DFT results

formula & system & theory & remark & result \\
\hline
otherwise H-terminated Si(110) & reaction SiH3* → SiH* + H2(g) (elimination from an adsorbed fragment; the group's H leaves with one of its own H atoms) at two bonded surface atoms (Si-SiH3 and Si-H), 1.25 nm² supercell & ωB97M-V//r2SCAN+rVV10 & not checked against measurements; the saddle covers only part of the step & barrier height 2.19 eV; overall reaction barrier, maximum energy rise from any state to a subsequent state, including product desorption 2.25 eV \\
amorphous SiO$_{2}$ with a surface OH concentration of 4.1 × 10¹⁴ cm⁻² & etch step (*O)3Si(OH) + HF(g) → (*O)3SiF + H2O(g) (HF replacing OH), four-coordinate silicon site, initial bond distances to oxygen 1.60, 1.63, 1.64 and 1.64 Å, 1.45 nm² cell & RPBE//r2SCAN+rVV10 & r2SCAN+rVV10 missed its lab check on barriers; one patch of a glass that a learned potential made; one site of one small amorphous model; the surface is metastable, as it has a lower form & intrinsic activation energy (relative to the adsorbed reactant) 1.32 eV; transition-state energy vs. reactants at infinite separation 1.04 eV; energy barrier of the back reaction from the adsorbed products 1.05 eV \\
β-Si$_{3}$N$_{4}$(0001) surface terminated with 6.0 OH nm⁻² and 6.0 NH nm⁻² & reaction N-H* + HfCl4 → N-HfCl3* + HCl, surface cell area 1.50 nm² & HSE06-D3(BJ)//r2SCAN+rVV10 & r2SCAN+rVV10 missed its lab check on barriers; a higher saddle may lie on the way; a lower path may exist; includes a surface proton's move; other bonds change too; the slab has a lower form & E$_{a}$ from the adsorbed state 2.68 eV \\
chlorine-passivated Si$_{0.5}$Ge$_{0.5}$(100)-(2×1) surface with a single Cl on every dimer atom & reaction Cl* + Si2H6 → H* + SiH2(SiH3)Cl, surface cell area 1.22 nm² & ωB97M-V//r2SCAN+rVV10 & r2SCAN+rVV10 missed its lab check on barriers; a lower path may exist; a lower, reacted state exists; one random arrangement of the alloy & E$_{a}$ from the adsorbed state 1.51 eV \\
hydroxylated m-HfO$_{2}$($\bar{1}$11) (2.3 terminal OH/nm², 2.3 bridging OH/nm², 2.3 H$_{2}$O/nm²) & etch step HF(g) → F (on 1 Hf) + H (on 1 O) (HF splitting its H-F bond, starting over Hf and O), 1.31 nm² supercell & r2SCAN+rVV10 & not checked against measurements; no saddle was found; the barrier from the intact adsorbed state is unknown & ΔE‡ relative to the initial state 0.00 eV \\